Simulation summary

GGA-PBE run on W₂Co₃Si in P6₃/mmc, hexagonal finished: volume = 12 Å3/atom
r²SCAN run on YCoP in I4₁md, tetragonal, nonmagnetic calculation finished: volume = 17 Å3/atom
r2SCAN+rVV10 run on K2CrF6 in I4/mmm finished: volume = 14 Å3/atom
r²SCAN run on Na₂LiTlF₆ in R3̄, rhombohedral finished: volume = 13 Å3/atom